First-principles data

With r2SCAN+rVV10, we obtain for polar o-Hf₀.₇₅Zr₀.₂₅O₂ with 6.25% of the cations replaced by Mg and 3.12% of the O sites left vacant as compensation (relaxed lattice parameters and positions (zero stress), one Hf₂₃Zr₇Mg₂O₆₂ SQS, no configurational averaging) (remark: not checked against measurements) an average ion-clamped dielectric constant ε∞ of 4.67.
Calculations on monoclinic (P21/c) Hf0.5Zr0.5O2 with La on 6.25% of the cation sites and H on 3.12% of the anion sites (stress-free, one quasi-random Hf15Zr15La2O62H2 cell) with r²SCAN (remark: not checked against measurements) yield an average ion-clamped dielectric constant ε∞ of 4.71.
With HSE06, we obtain for oxygen-deficient monoclinic HfO₂ (P21/c) with La at a cation fraction of 12.5%, compensating vacancies at 3.12% of the oxygen positions and plane-by-plane dopant filling of contiguous cation planes normal to the polar cell's b axis (fully relaxed Hf₂₈La₄O₆₂ supercell) (remark: not checked against measurements) an average ion-clamped dielectric constant ε∞ of 4.23.
With HSE06, we obtain for Hf₀.₅Zr₀.₅O₂:(Al,P) in the polar Pca2₁ phase, on 3.12% and 3.12% of cation sites respectively (relaxed lattice parameters and positions (zero stress), one Hf₁₅Zr₁₅AlPO₆₄ SQS, no configurational averaging) (remark: not checked against measurements) an average ion-clamped dielectric constant ε∞ of 4.42.
With r2SCAN+rVV10, we obtain for Hf₀.₅Zr₀.₅O₂:(Ca,Ta) in the polar Pca2₁ phase, on 3.12% and 6.25% of cation sites respectively (relaxed lattice parameters and positions (zero stress), one Zr₁₅Hf₁₄Ta₂CaO₆₄ SQS, no configurational averaging) (remark: not checked against measurements) an average ion-clamped dielectric constant ε∞ of 4.92.
With r²SCAN, we obtain for monoclinic ZrO₂ (P21/c) alloyed with Ga and V at 3.12% and 3.12% of the metal sites, respectively (relaxed lattice parameters and positions (zero stress), one Zr₃₀GaVO₆₄ SQS, no configurational averaging) (remark: not checked against measurements) an average ion-clamped dielectric constant ε∞ of 4.92.
With GGA-PBEsol, we obtain for P21/c Hf₀.₅Zr₀.₅O₂ with 12.5% of the cations replaced by Tm, charge-balanced by O vacancies at 3.12% site concentration (relaxed lattice parameters and positions (zero stress), one Hf₁₄Zr₁₄Tm₄O₆₂ SQS, no configurational averaging) (remark: not checked against measurements) an average ion-clamped dielectric constant ε∞ of 4.96.
With LDA, we obtain for Ca+Nb co-substituted ZrO₂ with the tetragonal P42/nmc structure (cation-site fractions: 6.25% Ca, 12.5% Nb) (relaxed lattice parameters and positions (zero stress), one Zr₂₆Nb₄Ca₂O₆₄ SQS, no configurational averaging) (remark: not checked against measurements; the cell is held, and may deform if free) an average ion-clamped dielectric constant ε∞ of 5.71.